Simulation summary

When the reaction N-H* + ZrCp(NMe2)3 → N-Zr(C5H5)(NMe2)2* + HNMe2 (first ligand exchange) on (101) surface of α-cristobalite SiO2 at a coverage of 4.9 NH2 nm⁻² (calculated in a cell of 1.63 square nanometers) is calculated with r2SCAN+rVV10 (remark: this method missed its lab check on barriers; the surface is metastable, as it has a lower form), the ΔE‡ relative to the adsorbed reactants is 0.43 eV, the TS energy relative to isolated reactants is -0.50 eV, the reverse activation energy relative to the adsorbed products is 0.51 eV and the largest energy rise from any state to any later state along the reaction coordinate, including product desorption is 0.43 eV.